Computed values

| crystal | symmetry | method | wavelength of the reflectance dip [nm] | reflectance at the local minimum of the reflection spectrum [%] |
|---|---|---|---|---|
| V5WMo2 | #55 | DFT (r2SCAN) | 450 | 58 |
| Hf2ZrInC | P4/mmm | DFT (r2SCAN) | 690 | 42 |
| CuNi3O6 | #65 | r2SCAN+U | 490 | 35 |
| BaSrMg2Sn2 | #164 | DFT (r2SCAN) | 440 | 44 |
| CaAlGe | #187 | DFT (r2SCAN) | 680 | 29 |
| SrMgAg4In2 | #166 | DFT (r2SCAN) | 540 | 55 |
| BaPd3Sb | #74 | DFT (r2SCAN) | 510 | 46 |
| NaZn5 | #191 | DFT (r2SCAN) | 600 | 63 |
| Sr4Mg3 | #139 | DFT (r2SCAN) | 400 | 54 |
| V5WMo6 | #71 | DFT (r2SCAN) | 400 | 54 |
| Hf3Pd4 | #148 | DFT (r2SCAN) | 410 | 37 |
| Tl3O4 | #227 | DFT (r2SCAN) | 650 | 6 |
| CoNi4Ga5 | P4/mmm | DFT (r2SCAN) | 600 | 40 |
| BaSrMg2 | #225 | DFT (r2SCAN) | 700 | 49 |
| Mg3Ni2Si4 | #12 | DFT (r2SCAN) | 560 | 48 |
| TaRuPdPt | #47 | DFT (r2SCAN) | 420 | 58 |
| BaGaSn | #187 | DFT (r2SCAN) | 470 | 36 |
| Ag3SeS | C2/m | DFT (r2SCAN) | 520 | 20 |
| HfAgZn11 | C2/m | DFT (r2SCAN) | 720 | 58 |
| Ta3Nb8 | #12 | DFT (r2SCAN) | 570 | 49 |
| Sr2Pd3ZnAs4 | P-4m2 | DFT (r2SCAN) | 490 | 27 |
| MnRhCuGa | #216 | DFT (r2SCAN) | 620 | 49 |
| La4PNTe2 | #10 | r2SCAN+rVV10 | 710 | 19 |
| Mg4Ru | #87 | DFT (r2SCAN) | 570 | 46 |